Calculated properties

[rev-vdW-DF2] Rb2NaRhI4Br2 (C2/m), at a pressure of 2 GPa: computed lowest direct bandgap = 1.188 eV
[HSE06] BaPbCl4 (P4/mmm): computed lowest direct bandgap = 4.781 eV
[GW (G₀W₀@HSE06)] Ag2InBS4 (I-4): computed lowest direct bandgap = 2.661 eV
[TM] MgCd5S2Te4 (P3m1), at a pressure of 3 GPa: computed lowest direct bandgap = 0.454 eV
[TM] Cs2NbOCl5 (I4mm): computed lowest direct bandgap = 2.164 eV
[HSE06] ZrHfGe2O8 (Immm), at a pressure of 5 GPa: computed lowest direct bandgap = 3.350 eV
[PBE0] In2Al3P5 (I-4m2), at a pressure of 2 GPa: computed lowest direct bandgap = 2.773 eV
[PBEsol] Li2MgZnN2 (R3m), under +3% shear between [11-20] and [1-100]: computed lowest direct bandgap = 1.357 eV
[HSE06] CsBaBr3 (I4/mcm): computed lowest direct bandgap = 5.394 eV
[PBEsol+SOC] Sn3PtS3Se5 (P3m1): computed lowest direct bandgap = 0.858 eV
[HSE06] anti-Ruddlesden–Popper Ca4As2O: computed lowest direct bandgap = 2.209 eV
[PBEsol] InGaP2 (R3m): computed lowest direct bandgap = 0.740 eV [measured: Ga0.5In0.5P (alloy, F-43m): band gap 1.9 eV (298 K, direct, random alloy (disordered Ga/In))]